DFT results

Within PBEsol+SOC, ordered ZrSb<sub>0.5</sub>P<sub>0.5</sub> [P6<sub>3</sub>/mmc, No. 194] is found to have an a-axis plasma energy of 2.4 eV and a ħω_p,c of 2.0 eV.